First-principles data

ZnHg₂STe₂ [I-4m2, tetragonal]
functional: DFT-r2SCAN
lowest q = 0 optical phonon frequency ν_opt (minus sign if imaginary): 23.03 cm⁻¹

Y3AuIn5 [P-62m]
functional: MACE-MPA-0 (machine-learned potential)
lowest q = 0 optical phonon frequency ν_opt (minus sign if imaginary): 45.84 cm⁻¹

Cu₆PbWS₈ (copper lead tungsten sulfide) [F-43m, cubic]
functional: PET-OMAD-S (machine-learned potential)
lowest q = 0 optical phonon frequency ν_opt (minus sign if imaginary): 52.56 cm⁻¹

Hf-Mn-Rh-Cu compound HfMnRhCu [P-42m, tetragonal]
functional: PET-OMat-S (machine-learned potential)
lowest q = 0 optical phonon frequency ν_opt (minus sign if imaginary): -61.61 cm⁻¹

Mg-Zr-Pd compound MgZrPd₂ [P4/mmm, tetragonal]
functional: HSE03
lowest q = 0 optical phonon frequency ν_opt (minus sign if imaginary): 88.94 cm⁻¹

Hf-Fe-Ni compound Hf₂FeNi₉ [P4/mmm, tetragonal]
functional: MACE-MPA-0 (machine-learned potential)
lowest q = 0 optical phonon frequency ν_opt (minus sign if imaginary): 85.37 cm⁻¹

CdLi₂GeS₄ [I-42m, tetragonal]
functional: PET-MAD-S 1.6 (machine-learned potential)
lowest q = 0 optical phonon frequency ν_opt (minus sign if imaginary): 81.98 cm⁻¹

Ca-Ag-Mn-Ni compound Ca₂Ag₂MnNi₇ [Pm, monoclinic]
functional: MACE-MPA-0 (machine-learned potential)
lowest q = 0 optical phonon frequency ν_opt (minus sign if imaginary): 82.84 cm⁻¹

ZrHg₂Sb (zirconium mercury antimonide) [I-4m2, tetragonal]
functional: PET-OMAD-S (machine-learned potential)
lowest q = 0 optical phonon frequency ν_opt (minus sign if imaginary): 51.49 cm⁻¹

Ca-Co-Au compound Ca₂Co₃Au [R-3m, rhombohedral]
functional: DFT (LDA)
lowest q = 0 optical phonon frequency ν_opt (minus sign if imaginary): 117.6 cm⁻¹

L10 PdNi
functional: EAM (force field)
lowest q = 0 optical phonon frequency ν_opt (minus sign if imaginary): 167.2 cm⁻¹

MgZnO2 [I-42d], +0.75% biaxial strain in the (001) plane
functional: DFT-PBEsol
lowest q = 0 optical phonon frequency ν_opt (minus sign if imaginary): 149.9 cm⁻¹
mean high-frequency relative permittivity: 3.768
static refractive index n(0) averaged over directions: 1.941

Hg₆S₃Se₂Te [R3m, rhombohedral]
functional: Stillinger-Weber (force field)
lowest q = 0 optical phonon frequency ν_opt (minus sign if imaginary): 22.17 cm⁻¹

Pb₂HfNbO₆ (lead hafnium niobium oxide) [Fm-3m, cubic]
functional: DFT-PBEsol
lowest q = 0 optical phonon frequency ν_opt (minus sign if imaginary): -99.09 cm⁻¹

Sr2Zn2GeSn [P-6m2]
functional: DFT-r2SCAN
lowest q = 0 optical phonon frequency ν_opt (minus sign if imaginary): 65.84 cm⁻¹

CdCoSe₂ (cadmium cobalt selenide) [P-4m2, tetragonal]
functional: r²SCAN+rVV10
remark: not the ground state
lowest q = 0 optical phonon frequency ν_opt (minus sign if imaginary): 61.29 cm⁻¹

Rb₃SbTe₄ [I-43m, cubic]
functional: MACE-MPA-0 (machine-learned potential)
lowest q = 0 optical phonon frequency ν_opt (minus sign if imaginary): 30.33 cm⁻¹

Li₂HCl [R-3m, rhombohedral]
functional: WC
lowest q = 0 optical phonon frequency ν_opt (minus sign if imaginary): 231.6 cm⁻¹

TiTaCo4Pt2 [Pmm2]
functional: EAM (force field)
lowest q = 0 optical phonon frequency ν_opt (minus sign if imaginary): 96.31 cm⁻¹

Ga₂CuIr₂CrV₂ [P-4m2, tetragonal]
functional: MACE-MPA-0 (machine-learned potential)
lowest q = 0 optical phonon frequency ν_opt (minus sign if imaginary): 29.56 cm⁻¹

Pd-Pt compound Pd₆Pt [C2/m, monoclinic]
functional: DFT-PBEsol
lowest q = 0 optical phonon frequency ν_opt (minus sign if imaginary): 94.70 cm⁻¹

K₂CaCl₄ (potassium calcium chloride) [I4/mmm, tetragonal]
functional: DFT-PBEsol
lowest q = 0 optical phonon frequency ν_opt (minus sign if imaginary): -43.20 cm⁻¹

CaB₄O₇ [Cmcm, orthorhombic]
functional: DFT-r2SCAN
lowest q = 0 optical phonon frequency ν_opt (minus sign if imaginary): 198.0 cm⁻¹

BaPtSi₃ (barium platinum silicide) [I4mm, tetragonal]
functional: PET-OMAD-S (machine-learned potential)
lowest q = 0 optical phonon frequency ν_opt (minus sign if imaginary): 111.9 cm⁻¹

Sc-Zr-Ni-Al compound ScZrNi₄Al₂ [P-6m2, hexagonal]
functional: DFT-PBEsol
lowest q = 0 optical phonon frequency ν_opt (minus sign if imaginary): 115.5 cm⁻¹

Hf-Zr-Co-Zn compound HfZrCo₂Zn₂ [Amm2, orthorhombic]
functional: PET-OMat-S (machine-learned potential)
lowest q = 0 optical phonon frequency ν_opt (minus sign if imaginary): 119.1 cm⁻¹

Y3AlN [Pm-3m]
functional: PET-OMat-S (machine-learned potential)
lowest q = 0 optical phonon frequency ν_opt (minus sign if imaginary): 138.1 cm⁻¹

LaSH [P-6m2, hexagonal]
functional: DFT-PBEsol
lowest q = 0 optical phonon frequency ν_opt (minus sign if imaginary): 207.1 cm⁻¹

Li2CdSiS2Se2 [Fmm2]
functional: MACE-MPA-0 (machine-learned potential)
lowest q = 0 optical phonon frequency ν_opt (minus sign if imaginary): 53.84 cm⁻¹

Ta-Co-Cu compound TaCoCu₂ [Pmmn, orthorhombic]
functional: SevenNet-l3i5 (machine-learned potential)
lowest q = 0 optical phonon frequency ν_opt (minus sign if imaginary): 67.07 cm⁻¹

Ca₂N₂Br [C2/c, monoclinic]
functional: PET-MAD-S 1.6 (machine-learned potential)
lowest q = 0 optical phonon frequency ν_opt (minus sign if imaginary): 82.78 cm⁻¹

WNb₂Si₃C₆ [P3m1, trigonal]
functional: PET-OMat-S (machine-learned potential)
lowest q = 0 optical phonon frequency ν_opt (minus sign if imaginary): 48.87 cm⁻¹